DFT results

Task: estimate the r2SCAN molecular dynamics result for the recoil ejection of HfF from the surface of reconstruction of clean monoclinic HfO$_2$(001) in which 2 F were then put in place of O at 11.4 per nm² (kick along the outward normal to the group HfF as a whole with ligands that it shared with its neighbours, which has 2 Hf-O, 4 Hf-F and 1 F-Hf bonds to the surface and whose Hf lies 1.22 Å below the highest atom, 1.06 nm² cell at 0 K) (remark: not checked against measurements; may be off, as the trajectory didn't conserve energy well).
Answer: estimated final outward KE of escaped HfF$_4$ following a recoil of 20.23 eV 1.11 eV

Task: estimate the DD-RSH-CAM result for C replacing In in cubic ordered In$_{0.25}$Al$_{0.75}$As in P$\bar{4}$3m (an ordered alloy) (remark: this method missed its lab check).
Answer: highest stable charge state 1 e and lowest stable defect charge state -1 e